Simulation summary

HSE predicts that the (100) surface of Sr2MnO3Cl (P4/nmm) (3.9 Å film) has an ionization energy of 5.23 eV.

r²SCAN predicts that the (100) surface of Al5P4Sb (I-4) (8.8 Å film) has an ionization energy of 4.86 eV.

HSEsol predicts that the (11-20) surface plane of BaIrAlO6 (P312) (7.6 Å film) has an ionization energy of 6.88 eV.

GAM gives the (0 1 0) surface plane of Li3Tl2Br5 (C2/m) (8.3 Å film) an ionization energy of 6.14 eV.